{"formula": "amorphous Si73Mg27 oxynitride with 73% N", "xc": "r2SCAN", "remark": "a learned potential made the glass", "static dielectric constant": 9.67}
{"formula": "a-Si0.47Al0.29Li0.17Ba0.07O1.53", "xc": "r2SCAN", "remark": "a learned potential made the glass", "static dielectric constant": 6.89}